First-principles data

When intermetallic Mg<sub>7</sub>In<sub>4</sub> (#187) is calculated with r2SCAN meta-GGA, the optical reflectivity R at 450 nm is 80 %, the optical reflectivity R at 550 nm is 78 %, the optical reflectivity R at 633 nm is 77 % and the optical reflectivity R at 650 nm is 76 %. We ran r2SCAN meta-GGA on Ti<sub>2</sub>MnCoIr<sub>2</sub>Ga<sub>2</sub> (#115) and found that its wavelength of the dip in reflectivity is 620 nm and its reflectivity at the bottom of the spectral dip is 44 %. We ran r2SCAN meta-GGA on BaCaBi4O8 (R3m) and found that its Bi–O nearest-neighbor distance is 2.18 Å, its Ca–O nearest-neighbor distance is 2.37 Å and its Ba–O nearest-neighbor distance is 2.55 Å. When BaSrAs (barium strontium arsenide) (#156) is calculated with r²SCAN+rVV10, the EFG tensor eigenvalue V<sub>zz</sub> for Ba is -2.39 ×10²¹ V/m², the electric field gradient asymmetry η at the barium nucleus is 0.00, the Ba quadrupolar coupling constant C<sub>Q</sub> (absolute value) is 13.6 MHz, the highest-frequency Ba NQR line is 6.81 MHz, the EFG tensor eigenvalue V<sub>zz</sub> for Sr is 1.68 ×10²¹ V/m² and the electric field gradient asymmetry η at the strontium nucleus is 0.00. We ran r2SCAN meta-GGA on Ti<sub>4</sub>SiPN<sub>2</sub> (#187) and found that its EFG tensor eigenvalue V<sub>zz</sub> for Si is -7.74 ×10²¹ V/m², its electric field gradient asymmetry η at the silicon nucleus is 0.00, its EFG tensor eigenvalue V<sub>zz</sub> for P is -3.07 ×10²¹ V/m², its electric field gradient asymmetry η at the phosphorus nucleus is 0.00 and its EFG tensor eigenvalue V<sub>zz</sub> for N is 0.02 ×10²¹ V/m². We ran r²SCAN+rVV10 on K<sub>2</sub>AcNpSe<sub>4</sub> (potassium actinium neptunium selenide) (#10) and found that its electron effective mass for density of states calculations is 0.94 m0, its N<sub>c</sub> at room temperature is 2.3e+19 cm⁻³, its spacing of the two lowest conduction bands in the spin channel of the CBM is 0.08 eV, its hole effective mass m<sub>h</sub>* is 0.95 m0, its density-of-states mass m<sub>d</sub>* for holes is 3.4 m0 and its effective valence band density of states (300 K) is 1.5e+20 cm⁻³. We ran r²SCAN+U on Mn2AsPO7 (Cm) and found that its P–O nearest-neighbor distance is 1.53 Å, its As–O nearest-neighbor distance is 1.67 Å and its Mn–O nearest-neighbor distance is 2.10 Å. When K<sub>3</sub>NaSn<sub>3</sub>Se<sub>8</sub> (potassium sodium tin selenide) (#125) is calculated with r²SCAN+rVV10 shifted to the HSE06 gap, the n<sub>∞</sub> is 2.37, the high-frequency relative permittivity is 5.63, the real refractive index (589 nm) is 2.61, the long-wavelength birefringence is 0.202, the birefringence (λ = 589 nm) is 0.259 and the direct optical absorption onset E<sub>onset</sub> at 1 μm⁻¹ is 2.50 eV. We ran r2SCAN meta-GGA on BiZrGe<sub>2</sub>O<sub>8</sub> (#119) and found that its volume is 12.5 A^3/atom. We ran r²SCAN shifted to the HSE06 gap + spin-orbit coupling on Bi2MgSnO6 (R3) and found that its refractive index for 589 nm light polarised normal to the c axis is 2.40 and its refractive index along the c axis at 589 nm is 2.32. When Sr<sub>2</sub>PuVO<sub>6</sub> (strontium plutonium vanadium oxide) (#14) is calculated with r²SCAN+U, the formation energy relative to the convex hull is 72 meV/atom and the theoretical density is 6.91 g cm⁻³. We ran r2SCAN meta-GGA on intermetallic TiNb<sub>3</sub>V<sub>8</sub> (#156) and found that its EFG tensor eigenvalue V<sub>zz</sub> for Ti is 0.80 ×10²¹ V/m², its electric field gradient asymmetry η at the titanium nucleus is 0.00, its Ti quadrupolar coupling constant C<sub>Q</sub> (absolute value) is 4.79 MHz and its highest-frequency Ti NQR line is 1.03 MHz. When CaZnSn (P63/mmc) is calculated with r2SCAN meta-GGA, the EFG tensor eigenvalue V<sub>zz</sub> for Ca is 0.14 ×10²¹ V/m², the electric field gradient asymmetry η at the calcium nucleus is 0.00, the Ca quadrupolar coupling constant C<sub>Q</sub> (absolute value) is 0.142 MHz, the highest-frequency Ca NQR line is 0.030 MHz, the EFG tensor eigenvalue V<sub>zz</sub> for Zn is 9.54 ×10²¹ V/m² and the electric field gradient asymmetry η at the zinc nucleus is 0.00. When Au4In2Bi (C2/c) is calculated with r2SCAN meta-GGA, the mean Bader basin volume V<sub>Bader</sub> of Au is 23.2 Å3, the mean Bader basin volume V<sub>Bader</sub> of In is 19.0 Å3 and the mean Bader basin volume V<sub>Bader</sub> of Bi is 24.3 Å3. We ran r2SCAN meta-GGA on LaNi3Ga2 (P6/mmm) and found that its ΔE<sub>f</sub> is -0.50 eV atom⁻¹. We ran r2SCAN meta-GGA on LiBaEuO<sub>3</sub> (lithium barium europium oxide) (#63) and found that its mean Bader basin volume V<sub>Bader</sub> of Li is 2.8 Å3, its mean Bader basin volume V<sub>Bader</sub> of Ba is 24.2 Å3, its mean Bader basin volume V<sub>Bader</sub> of Eu is 15.3 Å3 and its mean Bader basin volume V<sub>Bader</sub> of O is 16.3 Å3. When CuNiF4 (Pc) is calculated with r²SCAN+U, the formation energy relative to the convex hull is 24 meV/atom and the theoretical density is 4.93 g cm⁻³. We ran r²SCAN+U on SrLa2Mn3O9 (P-3c1) and found that its g(E<sub>F</sub>) is 0.072 per eV per atom. When Na2BaTiO4 (I-42m) is calculated with HSE06 hybrid DFT, the theoretical min. direct gap is 5.89 eV and the theoretical E<sub>g</sub>^SOC is 5.73 eV. When Th<sub>4</sub>Cm<sub>3</sub>O<sub>14</sub> (#12) is calculated with r2SCAN meta-GGA, the theoretical min. direct gap is 0.51 eV. We ran r²SCAN+rVV10 on Er4I5 (C2/m) (remark: 4f levels left out) and found that its theoretical E<sub>gap</sub> is 0.00 eV. When FeCuGe (P4/nmm) is calculated with r2SCAN meta-GGA, the CIELAB lightness L* is 77, the CIELAB a* (+ red, − green) is 1, the colour coordinate b* is -3 and the colour coordinate C* (CIELAB) is 3. When C<sub>5</sub>H<sub>4</sub>BrNO<sub>3</sub> (#33) is calculated with r²SCAN+rVV10, the n(N 2p) per atom summed over filled states is 1.8, the nitrogen 2p band centre (filled states only, valence band top at zero) is -7.57 eV, the n(Br 4p) per atom summed over filled states is 5.1 and the bromine 4p band centre (filled states only, valence band top at zero) is -1.38 eV. When LaScSe2 (R-3m) is calculated with r2SCAN meta-GGA, the optical reflectivity R at 450 nm is 10 %, the optical reflectivity R at 550 nm is 25 %, the optical reflectivity R at 633 nm is 47 % and the optical reflectivity R at 650 nm is 52 %. When RbAgCdBr<sub>4</sub> (rubidium silver cadmium bromide) (#11) is calculated with HSE06 hybrid DFT, the theoretical E<sub>gap</sub> is 3.52 eV. When Sr2AgZnF8 (P-1) is calculated with r2SCAN meta-GGA, the electron effective mass for density of states calculations is 15 m0, the N<sub>c</sub> at room temperature is 1.5e+21 cm⁻³, the spacing of the two lowest conduction bands in the spin channel of the CBM is 3.22 eV, the spin splitting between the conduction band edges is 3.18 eV, the hole effective mass m<sub>h</sub>* is 15 m0 and the density-of-states mass m<sub>d</sub>* for holes is 9.7 m0. When IrPd5 (P-6m2) is calculated with r2SCAN meta-GGA, the total magnetic moment per atom is 0.40 Bohr magnetons per atom. When intermetallic Sc<sub>5</sub>PtCu<sub>2</sub> (#140) is calculated with r2SCAN meta-GGA, the g(E<sub>F</sub>) is 1.05 per eV per atom. When intermetallic Nb<sub>14</sub>RhIr (#65) is calculated with r2SCAN meta-GGA, the Im ε<sub>inter</sub> at ħω = 0.5 eV is 120, the Im ε<sub>inter</sub> at ħω = 0.75 eV is 75, the Im ε<sub>inter</sub> at ħω = 1 eV is 56, the Im ε<sub>inter</sub> at ħω = 1.25 eV is 45, the Im ε<sub>inter</sub> at ħω = 1.5 eV is 37 and the Im ε<sub>inter</sub> at ħω = 2 eV is 27. When MoGaAl4 (P6322) is calculated with r2SCAN meta-GGA, the Ga quadrupolar coupling constant C<sub>Q</sub> (absolute value) is 13.5 MHz and the highest-frequency Ga NQR line is 6.75 MHz. When C<sub>4</sub>H<sub>10</sub>Cl<sub>2</sub>FeN<sub>2</sub> (#15) is calculated with r²SCAN+rVV10, the effective hole mass along the crystallographic c axis is 4.6 m0. We ran r2SCAN meta-GGA on MoFeSi (molybdenum iron silicide) (#62) and found that its Fe–Si nearest-neighbor distance is 2.32 Å and its Mo–Si nearest-neighbor distance is 2.51 Å.